Calculated properties

According to HSE, Cl6LiRb2Sb (space group Fm-3m) has a calculated band gap of 3.77 eV. At the DD-r²SCANH level, RbAgC2 (space group P4/mmm) shows a calculated band gap of 4.87 eV. At the DD-r²SCANH level, iodine bromide (space group P2<sub>1</sub>/c, monoclinic) shows a calculated band gap of 2.20 eV. According to HSE, Na2ScSbS4 (space group P2/m) has a calculated band gap of 2.15 eV.